DFT results

Within r2SCAN, VRh2Pt in Amm2 is found to have an average interband ε₂ between 800 and 2500 nm of 54. Within r2SCAN, Zr5NbZn4 in P4/mmm is found to have an average interband ε₂ between 800 and 2500 nm of 35. Y3Cu2Sn4 in C2/m was studied in r2SCAN, where its average interband ε₂ between 800 and 2500 nm equals 25. Within r2SCAN, BaCaPdSi3 in Fmmm is found to have an average interband ε₂ between 800 and 2500 nm of 19. Within r2SCAN, Zr9Cu2P4 in P4/mbm is found to have an average interband ε₂ between 800 and 2500 nm of 34. Within r2SCAN, Hf2Pd3Au4 in C2/m is found to have an average interband ε₂ between 800 and 2500 nm of 28. Within r2SCAN, HfIr2Au in P4/mmm is found to have an average interband ε₂ between 800 and 2500 nm of 26. Within r2SCAN, Hf6Sn2Si in P-62m is found to have an average interband ε₂ between 800 and 2500 nm of 29.